Calculated properties

With PBEsol, we obtain for an oxygen-for-nitrogen substitution (O_N) (next to 4 Hf, 1 Mo and 1 Ti) in Hf2TiMoN2 [Amm2] (1 in 8) an energy of substitution of -1.01 eV. With rev-vdW-DF2, we obtain for a lead-for-tin substitution (Pb_Sn) in SnZrNb2S8 [P3m1] (1 in 4) (remark: doubtful: it includes the strain energy of another functional's geometry) an energy of substitution of 1.56 eV. With HSE06, we obtain for a zinc-for-gallium substitution (Zn_Ga) in YCu4Ga [Cmmm] (1 in 6) an energy of substitution of 0.57 eV. With SevenNet-0 (machine-learned potential), we obtain for a cadmium-for-manganese substitution (Cd_Mn) in MnPtNi2N [P4/mmm] (1 in 8) an energy of substitution of 1.79 eV.